Simulation summary

With r²SCAN, we obtain for MgHfPd$_2$ (Fm-3m, #225) a formation energy per atom of -0.71 eV atom⁻¹.
With r²SCAN, we obtain for Ca4Mg4SeSTe6 (Pm) a formation energy per atom of -1.49 eV atom⁻¹.
With r²SCAN, we obtain for Rh$_3$Cu (P4/mmm, #123) a formation energy per atom of 0.03 eV atom⁻¹.
With PBEsol+D3(BJ)-ATM, we obtain for Hf$_3$SnSe$_8$ (P2, #3) a formation energy per atom of -0.92 eV atom⁻¹.
With GGA-PBEsol, we obtain for MgMoIr$_2$ (P4/mmm, #123) a formation energy per atom of -0.33 eV atom⁻¹.
Calculations on SrNiSi$_2$ (R3m, #160) with HSE yield a formation energy per atom of -0.50 eV atom⁻¹.
Calculations on GaSi$_2$Ge (R3m, #160) with HSE (remark: doubtful: it includes the strain energy of another functional's geometry) yield a formation energy per atom of 0.44 eV atom⁻¹.
With DFT-LDA, we obtain for HfSnSe$_4$ (P2/m, #10) a formation energy per atom of -0.78 eV atom⁻¹.
Calculations on In2Al3N5 (R3m) with PET-OMat-S (machine-learned potential) yield a formation energy per atom of -0.74 eV atom⁻¹.
Calculations on ordered LiGaS$_{1.5}$Se$_{0.5}$ (C2, #5) with r2SCAN+D3(BJ)-ATM (remark: doubtful: it includes the strain energy of another functional's geometry) yield a formation energy per atom of -1.20 eV atom⁻¹.
With HSE, we obtain for Ti$_2$Al (Cmcm, #63) a formation energy per atom of -0.33 eV atom⁻¹.
With GGA-PBEsol, we obtain for NaLi$_2$As (R3m, #160) a formation energy per atom of -0.55 eV atom⁻¹.
Calculations on CsKBi2O5 (P1) with WC yield a formation energy per atom of -1.25 eV atom⁻¹.
With N12, we obtain for Ir$_4$Sb$_3$AsSe$_4$ (R3, #146) a formation energy per atom of -0.44 eV atom⁻¹.
With GGA-PBEsol, we obtain for Zn$_2$Ga$_2$O$_5$ (R3m, #160) a formation energy per atom of -1.69 eV atom⁻¹.
Calculations on trigonal ZrNb2ReS8 (#156) with vdW-DF-cx (remark: doubtful: it includes the strain energy of another functional's geometry) yield a formation energy per atom of -1.13 eV atom⁻¹.